Simulation summary

crystal; symmetry; theory; result
LuCu6O8; Fm-3m, no. 225; DFT (r2SCAN); "quadrupole coupling size (Cu) 4.33 MHz; highest NQR line (Cu) 2.20 MHz; field gradient Vzz (O) -12.0 ×10²¹ V/m²; field gradient's asymmetry (O) 0.14; quadrupole coupling size (O) 7.41 MHz; highest NQR line (O) 2.21 MHz"
SbKrF7; P2_1/c, no. 14; r²SCAN+rVV10; "quadrupole coupling size (Kr) 1063 MHz; highest NQR line (Kr) 177 MHz"